Simulation summary

Task: estimate the ωB97X-D3(BJ) result for the gas-phase protolysis Al(CH3CH(CH3)O)(CH3)2 + CH3CH2OH → Al(CH3CH(CH3)O)(CH3CH2O)(CH3) + CH4.
Answer: bond length r(Al–C) (reactant 1, reacting bond) 1.95 Å, Al-C Mayer BO (reacting bond, reactant 1) 1.08, Hirshfeld partial charge on the Al atom of the first reactant 0.61 e, length of the hydrogen–oxygen bond that reacts in the second reactant 0.96 Å and Mayer bond order of the reacting H-O bond in the second reactant 0.98

Task: estimate the ωB97X-D3(BJ) result for the product complex of the gas-phase ligand exchange Sc(MeCp)3 + AlCl3 → Sc(MeCp)2Cl + Al(MeCp)Cl2 (spin singlet).
Answer: Al-C internuclear distance for the bond formed in going from reactants to products 2.22 Å and MBO(Al–C) for the bond formed during the reaction 2.17

Task: estimate the ωB97X-D3(BJ) result for the transition state of the gas-phase ligand exchange NbCp(CO)4 + AlCl3 → NbCl(CO)4 + AlCpCl2 (singlet pathway, elementary step 1 of 2).
Answer: Al-C internuclear distance for the bond formed in going from reactants to products 2.08 Å and MBO(Al–C) for the bond formed during the reaction 0.65

Task: estimate the ωB97X-D3(BJ) result for the pre-reaction complex of the gas-phase ligand exchange Al(CH$_3$)$_2$Cl + SiH(CH$_3$)$_3$ → AlH(CH$_3$)Cl + Si(CH$_3$)$_4$ (spin singlet).
Answer: length of the Al–C bond that is cleaved in the reaction 1.95 Å, Al–C Mayer BO (bond cleaved in the reaction) 1.09, length of the Si–H bond that is cleaved in the reaction 1.52 Å, Si–H Mayer BO (bond cleaved in the reaction) 0.70, Al-H internuclear distance for the bond formed in going from reactants to products 1.89 Å and MBO(Al–H) for the bond formed during the reaction 0.22

Q: What does ωB97X-D3(BJ) give for the reactant complex of the gas-phase protolysis Al(CH3)2Cl + (CH3)2NNH2 → Al(CH3N(CH3)NH)(CH3)Cl + CH4 (singlet)?
A: The length of the Al–C bond that is cleaved in the reaction is 1.96 Å, the Al–C Mayer BO (bond cleaved in the reaction) is 1.07, the length of the H–N bond that is cleaved in the reaction is 1.02 Å, the H–N Mayer BO (bond cleaved in the reaction) is 0.96, the Al-N internuclear distance for the bond formed in going from reactants to products is 2.04 Å and the MBO(Al–N) for the bond formed during the reaction is 0.56.

Q: What does ωB97X-D3(BJ) give for an intermediate of the gas-phase ligand exchange Ti(N(CH3)2)3Cp + AlH3 → TiH(N(CH3)2)3 + AlH2Cp (singlet state, after bond formation but before bond cleavage)?
A: The Al-C internuclear distance for the bond formed in going from reactants to products is 2.08 Å and the MBO(Al–C) for the bond formed during the reaction is 0.91.